Computed values

r2SCAN meta-GGA run on beta-diniobium nitride, Pt in dilute solid solution finished: Nb-site substitutional solution enthalpy of Pt = 1.92 eV, E_sol(Pt_Nb) at the solubility limit = 2.86 eV, volume change per Pt atom substituting for Nb = 1.5 Å³, Pt–vacancy binding energy for Pt on the Nb site = 1.60 eV